Calculated properties

crystal  case  method  remark  calculated mean energy of the majority-spin Hf d level in the gap relative to the VBM [eV]  calculated onset of the majority-spin Hf d-derived gap states above the VBM [eV]  calculated upper band edge of the in-gap Hf d level (majority spin) above the VB edge [eV]  fractional occupation of the majority-spin Hf d level within the gap [%]  Hf character of the majority spin in-gap Hf d level [%]
GaAs (F-43m) with a substitutional hafnium concentration of 1.4×10²¹ cm⁻³ (6.25% of the gallium sublattice)  neutral dopants in a periodic supercell, undoped r2SCAN lattice parameters, without SOC  LAK on r2SCAN geometries  not checked against measurements  1.66  1.40  1.83  49  63